Simulation summary

PBEsol+U run on Sc2CrF8 in C2/m, (110) face, 15.3 Å thick finished: ionization potential = 6.8 eV
r²SCAN+rVV10 run on Fr4RbBr5 in Immm, (001) face, 12.8 Å thick finished: ionization potential = 5.7 eV
r2SCAN run on AgAlSe2 in R-3m, (11-20) face, 5.6 Å thick finished: ionization potential = 5.8 eV
PBEsol run on CsBF4 in Pnma, (010) surface, 8.7 Å film finished: ionization potential = 8.3 eV
rVV10 run on Pt4S2Se3Te3, 2D form (remark: doubtful) finished: ionization potential = 4.4 eV
PBEsol+D3(BJ) run on Mg4SeTe3 in R3m, (11-20) face, 11.2 Å thick finished: ionization potential = 5.8 eV
r2SCAN run on In4AlP2Sb3 in Cm, (010) surface, 8.7 Å film finished: ionization potential = 5.1 eV
LDA run on La2Se3 in P21/m, (110) surface, 11.3 Å film finished: ionization potential = 5.7 eV
HSE06 run on vacancy-ordered double perovskite Rb2ZrCl6 in Fm-3m, (111) face, 11.7 Å thick finished: ionization potential = 7.9 eV
r2SCAN run on Cd2ZnSeTe2 in Cmc21, (100) face, 6.6 Å thick finished: ionization potential = 5.8 eV
SG4 run on CdHgAsBr in Pmma, 2D form, 2-layer-thick film finished: ionization potential = 5.4 eV
HSE06 run on Ca2WO5 in C2, (001) face, 21.5 Å thick finished: ionization potential = 6.3 eV
HSE06 run on Lu2O2Se in P-3m1, (11-20) face, 3.7 Å thick finished: ionization potential = 5.6 eV
LDA run on PbSn4S5 in I4, (100) face, 4.6 Å thick finished: ionization potential = 4.8 eV
HISS run on Mg3Hg2Se5 in I-4m2, (100) face, 8.5 Å thick finished: ionization potential = 6.4 eV
vdW-DF-cx run on TiRhP in P-62m, (10-10) face, 5.4 Å thick (remark: doubtful: the cell's symmetry or starting geometry may have kept it from a lower structure) finished: ionization potential = 3.6 eV
r²SCAN+D3(BJ) run on ZrPtSSe3 in Pm, 2D form, 1L (remark: doubtful) finished: ionization potential = 5.7 eV
HISS run on CdHg2Zn2Se5 in Imm2, (010) face, 8.3 Å thick finished: ionization potential = 6.2 eV
r2SCAN run on RbNaO in P4/nmm, (100) surface, 4.0 Å film finished: ionization potential = 1.9 eV
PBEsol run on Tl3ClBr2 in Immm, (001) face, 13.7 Å thick finished: ionization potential = 5.4 eV
vdW-DF run on ScTaS4 in P2/m, 2D form, 3-layer-thick film finished: ionization potential = 6.3 eV
LDA run on Rb3CoH6 in Fm-3m, (110) face, 11.9 Å thick finished: ionization potential = 2.7 eV
r2SCAN run on MgHf2O5 in Cmcm, (001) face, 10.4 Å thick finished: ionization potential = 5.6 eV
N12-SX run on HgVO3 in P-1, sheet, 2 layers finished: ionization potential = 8.2 eV